Computed values

Sr2LaRuO6 in R-3, neutral O vacancy, 30-atom cell, from the pure elements by DFT-r2SCAN (remark: not the ground state; doubtful: it includes the strain energy of another functional's geometry) -> E_f 3.88 eV
AlLi in I41/amd, neutral Al vacancy (V_Al), under -0.75% of biaxial strain in the (001) plane, 32-atom cell, Al-rich by PET-OMAD-S (machine-learned potential) -> E_f 0.88 eV
Zn3SSeTe in P3m1, neutral Se vacancy, 24-atom cell, from the pure elements by DFT-PBEsol -> E_f 3.38 eV
CuIrMo6 in P4/mmm, neutral Cu vacancy (V_Cu), 32-atom cell, from the pure elements by DFT-PBE -> E_f 2.51 eV
Au2Pb in Fd-3m, neutral Au vacancy, 24-atom cell, Pb-rich by DFT-r2SCAN -> E_f 0.56 eV
MoSTe, neutral Mo vacancy (V_Mo) in a sheet, under +1% of biaxial strain in its plane, 36-atom cell, from the pure elements by DFT-PBE (remark: doubtful) -> E_f 4.57 eV
PbHgNa2Li4 in P4/mmm, neutral Na on the Pb site (Na_Pb), 32-atom cell, from the pure elements by DFT-PBEsol -> E_f 1.35 eV
ordered TiSi0.875Ge0.125 in P2/m, neutral Ti vacancy (V_Ti) (site 2 of 4), 32-atom cell, from the pure elements by DFT-PBEsol -> E_f 1.68 eV
PtHfSe2Te2 in P3m1, neutral Te interstitial (Te_i), 24-atom cell, from the pure elements by PET-OMat-S (machine-learned potential) (remark: doubtful: it includes the strain energy of another functional's geometry) -> E_f 2.18 eV
GaBS2 in P-6m2, neutral Ga vacancy (V_Ga), 32-atom cell, from the pure elements by DFT (LDA) (remark: doubtful: it includes the strain energy of another functional's geometry) -> E_f 3.26 eV
A7 Sb, neutral B at an interstitial site (B_i), 32-atom cell, from the pure elements by DFT-PBE -> E_f 2.74 eV
zinc-blende CdS in F-43m, neutral H interstitial, 32-atom cell, S-rich by MACE-MPA-0 (machine-learned potential) -> E_f 0.93 eV
W3MoSi8 in Cmmm, neutral W vacancy (site 2 of 2), 36-atom cell, from the pure elements by DFT-PBE -> E_f 3.04 eV
Zn2MgO3 in Cm, neutral O vacancy (V_O) (site 2 of 6), 36-atom cell, from the pure elements by r2SCAN+rVV10 -> E_f 4.72 eV
SnGe3 in P3m1, neutral Ge vacancy (next to 1 Ge and 3 Sn), 36-atom cell, Ge-rich by DFT-PBE -> E_f 1.07 eV
Nb2ZrHf3N6 in P3m1, neutral N vacancy (V_N) (site 1 of 6), 36-atom cell, from the pure elements by DFT-PBE -> E_f 3.24 eV
Ga2InAu2 in P63/mmc, neutral In vacancy (V_In), 30-atom cell, from the pure elements by AM05 (remark: doubtful: it includes the strain energy of another functional's geometry) -> E_f 1.61 eV
AlGaNAs in P3m1, neutral Li at an interstitial site (Li_i), 32-atom cell, from the pure elements by DFT-PBEsol (remark: doubtful: it includes the strain energy of another functional's geometry) -> E_f -0.11 eV
SrPd5 in P6/mmm, neutral Pd vacancy (8-fold site), 36-atom cell, Pd-rich by vdW-DF-cx (remark: doubtful: it includes the strain energy of another functional's geometry) -> E_f 1.45 eV
Heusler Pd2LiGe, neutral Ge vacancy (V_Ge), 32-atom cell, from the pure elements by PET-OMat-S (machine-learned potential) -> E_f 1.91 eV
ordered PtGe0.25Si0.75 in Pmc21, neutral N at an interstitial site (N_i), 32-atom cell, from the pure elements by PET-MAD-S 1.6 (machine-learned potential) -> E_f 1.76 eV
PtSe2, neutral Se vacancy (V_Se) in a sheet, 36-atom cell, Pt-rich by PET-OMat-S (machine-learned potential) -> E_f 1.24 eV
C15 Zn2Mg, neutral Zn on the Mg site (Zn_Mg), 24-atom cell, Mg-rich by DFT-PBE -> E_f 0.84 eV
CoNi4Si10 in Immm, neutral Ni vacancy (site 1 of 2), 30-atom cell, from the pure elements by DFT-PBEsol -> E_f 2.62 eV
ordered Sn0.5Ge0.25Si0.25 in P-4m2, neutral Si vacancy (V_Si), 32-atom cell, from the pure elements by LAK (remark: doubtful: it includes the strain energy of another functional's geometry) -> E_f 1.47 eV
Sn2GeSiO8 in Cmmm, neutral O vacancy (next to 1 Ge and 2 Sn), 24-atom cell, from the pure elements by PBE+D3 (remark: doubtful: it includes the strain energy of another functional's geometry) -> E_f 3.34 eV
SnMg4SiO8 in F-43m, neutral Sn on the Mg site (Sn_Mg), 28-atom cell, from the pure elements by DFT-r2SCAN -> E_f 6.00 eV
Ge3Si3N8 in C2, neutral N vacancy (site 4 of 4), 28-atom cell, from the pure elements by DFT-PBEsol (remark: doubtful: it includes the strain energy of another functional's geometry) -> E_f 4.15 eV
Al2PtLi in Fm-3m, neutral Al on the Li site (Al_Li), 32-atom cell, from the pure elements by revTPSS (remark: doubtful: it includes the strain energy of another functional's geometry) -> E_f 1.68 eV
Zr2TiHfO8 in I-42m, neutral Hf interstitial (Hf_i), 24-atom cell, from the pure elements by RPBE (remark: doubtful: it includes the strain energy of another functional's geometry) -> E_f 4.10 eV
GeBiSb3Te7 in P3m1, neutral Te vacancy (V_Te) (site 6 of 7), 36-atom cell, from the pure elements by PET-OMat-S (machine-learned potential) (remark: doubtful: it includes the strain energy of another functional's geometry) -> E_f 1.48 eV
SnHfMg14 in Amm2, neutral O at an interstitial site (O_i), 32-atom cell, from the pure elements by DFT-PBE -> E_f -4.34 eV